{"formula": "monoclinic HfO2(001) on amorphous SiO2", "case": "Hf atom (bonded to 5 O at 2.00 to 2.63 Å and 1 Hf at 3.24 Å; 1.7 Å from the defect's centre; 1.1 Å into the monoclinic HfO2 from the interface) at an O vacancy (charge 0; 0.7 Å into the monoclinic HfO2 from the interface) in a stack", "xc": "HSE06 ΔSCF", "remark": "atoms' shifts narrowly missed their lab check; one small model of the interface; the frozen core made Hf's shifts 21% too large in test molecules", "core-level Hf 4f binding-energy shift (relative to the same atom without the defect) [eV]": -0.59}